First-principles data

SrMn2Si2 (I4/mmm) by r2SCAN → fractional change in magnetic moment per fractional change in volume 0.59, bulk modulus 67.5 GPa
Ta2MoSe2S4 (P3m1) by r2SCAN+rVV10 → fractional change in magnetic moment per fractional change in volume 1.06, bulk modulus 35.6 GPa